## ordered Hf$_{0.75}$Ti$_{0.25}$N (Cm)
PBE results
cell parameter a: 6.221 Å
b lattice parameter: 10.77 Å
cell length c: 3.114 Å
mass density: 11.76 g/cm³
nearest-neighbor distance averaged over all atoms: 2.225 Å
average distance from Ti to its 6 nearest neighbors: 2.219 Å

## Zn$_{2}$SnGeO$_{6}$ (R3), F at the O position (F$_{O}$) (4-fold site), 1 in 24
PBE results
cell parameter a: 5.261 Å
cell length c: 13.89 Å
doped-site bond distance d$_{avg}$, averaged over the 4 nearest neighbours: 2.267 Å
relative change in mean atomic volume: 2.179 %

## SnSiO4 (P2), V substituting for Sn (site 2 of 2), 1 in 6
PBE results
cell parameter a: 5.842 Å
b lattice parameter: 5.193 Å
cell length c: 9.360 Å
doped-site bond distance d$_{avg}$, averaged over the 4 nearest neighbours: 1.768 Å
relative change in mean atomic volume: -0.534 %

## SiC (C2/m)
r2SCAN results
cell parameter a: 10.14 Å
b lattice parameter: 3.095 Å
cell length c: 5.588 Å
mass density: 3.076 g/cm³
nearest-neighbor distance averaged over all atoms: 1.760 Å
conventional-cell β: 99.28 deg
measured: SiC (phase not stated): density 3200 kg/m³ (filament)